When half-Heusler PtSnTh is calculated with SCAN, the enthalpy of formation is -1.31 eV/atom.
We ran optB88-vdW on rhombohedral C$_5$GeSn$_4$ (#160) and found that its enthalpy of formation is 1.15 eV/atom.
When Sn3SSe2 (P-3m1) is calculated with PBEsol+SOC (remark: doubtful: it includes the strain energy of another functional's geometry), the enthalpy of formation is -0.24 eV/atom.
We ran PBEsol on tetragonal CoNiRuSi$_6$ (#107) and found that its enthalpy of formation is -0.48 eV/atom.
We ran PBEsol on trigonal Mg$_2$S$_3$SeZn$_2$ (#156) and found that its enthalpy of formation is -1.07 eV/atom.
We ran optB88-vdW on monoclinic MoSe$_4$W (#9) and found that its enthalpy of formation is -0.59 eV/atom.
We ran LDA on LaSiGeTaO8 (I-4m2) and found that its enthalpy of formation is -2.87 eV/atom.
We ran PBEsol on tetragonal Fe$_2$NiPt (#139) and found that its enthalpy of formation is -0.14 eV/atom.
We ran SevenNet-0 (machine-learned potential) on cubic CoHf$_2$ (#225) and found that its enthalpy of formation is -0.12 eV/atom.
When rhombohedral CP$_2$W$_3$ (#155) is calculated with PBE, the enthalpy of formation is -0.14 eV/atom.
When fluorite-type Al$_2$Cu (started as I4/mmm) is calculated with LDA, the enthalpy of formation is -0.21 eV/atom. When Al2Cu (I4/mcm) is measured, the formation enthalpy is -9.75 kcal/mol (298 K).
We ran SevenNet-0 (machine-learned potential) on monoclinic GeMg$_3$O$_4$ (#8) (remark: doubtful: it includes the strain energy of another functional's geometry) and found that its enthalpy of formation is -2.16 eV/atom.
We ran PBEsol on tetragonal AuBr$_6$Cs$_2$In (#123) and found that its enthalpy of formation is -1.20 eV/atom.
When orthorhombic CrMnSe$_2$ (#44) is calculated with PBE, the enthalpy of formation is -0.34 eV/atom.
When fluorite-type In$_2$Pt is calculated with PET-MAD-S 1.6 (machine-learned potential), the enthalpy of formation is -0.61 eV/atom.
When hexagonal NiSe (P63/mmc) is calculated with r2SCAN (remark: doubtful: it includes the strain energy of another functional's geometry), the enthalpy of formation is -0.25 eV/atom. Measurements on NiSe (phase not stated) find a formation enthalpy of -74.893 kJ/mol.
When orthorhombic Ga$_2$ScTa (#31) is calculated with PET-OMat-S (machine-learned potential), the enthalpy of formation is -0.35 eV/atom.
When rhombohedral AgAlO$_8$Pt$_3$ (#160) is calculated with PW91, the enthalpy of formation is -0.82 eV/atom.
When ZrTiMn (Imma) is calculated with r²SCAN+rVV10 (remark: doubtful: it includes the strain energy of another functional's geometry), the enthalpy of formation is 0.01 eV/atom.
When tetragonal Br$_3$Cl$_3$Cs$_2$Ge$_2$ (#115) is calculated with PBE, the enthalpy of formation is -1.26 eV/atom.
When orthorhombic O$_4$SiZr (#59) is calculated with LDA, the enthalpy of formation is -3.02 eV/atom. As measured, O4SiZr (phase not stated) has a formation enthalpy of -2034.7 kJ/mol, or -3.5147 eV/atom (298 K).
When tetragonal Hf$_2$N$_5$Zr$_3$ (#139) is calculated with PBE (remark: doubtful: it includes the strain energy of another functional's geometry), the enthalpy of formation is -1.72 eV/atom.
When trigonal BiCl$_{12}$Cs$_4$V (#164) is calculated with LDA (remark: doubtful: it includes the strain energy of another functional's geometry), the enthalpy of formation is -1.64 eV/atom.
When AgMg4As3 (P-6m2) is calculated with PET-OMAD-S (machine-learned potential), the enthalpy of formation is -0.21 eV/atom.
We ran PBEsol on trigonal Mg$_2$SSe (#156) (remark: doubtful: it includes the strain energy of another functional's geometry) and found that its enthalpy of formation is -1.31 eV/atom.
We ran SevenNet-l3i5 (machine-learned potential) on cubic Cl$_6$CuK$_2$Sb (#225) and found that its enthalpy of formation is -1.25 eV/atom.
We ran PBEsol on trigonal CGe$_3$ (#164) (remark: doubtful: it includes the strain energy of another functional's geometry) and found that its enthalpy of formation is 1.03 eV/atom.
When tetragonal Ba$_3$HfO$_9$Ti$_2$ (#99) is calculated with PBE, the enthalpy of formation is -3.16 eV/atom.
When trigonal Ge$_2$HfO$_5$Zn (#156) is calculated with LDA (remark: doubtful: it includes the strain energy of another functional's geometry), the enthalpy of formation is -2.00 eV/atom.
We ran vdW-DF-cx on orthorhombic Ca$_2$CdGe (#69) (remark: doubtful: it includes the strain energy of another functional's geometry) and found that its enthalpy of formation is -0.51 eV/atom.
We ran LDA on orthorhombic Ir$_2$NbO$_8$Rh (#44) and found that its enthalpy of formation is -1.74 eV/atom.
We ran optB88-vdW on KAs2 (Fd-3m) (remark: doubtful) and found that its enthalpy of formation is -0.28 eV/atom. Experimentally, KAs2 (phase not stated) has a formation enthalpy of -127.2 kJ/mol (298 K).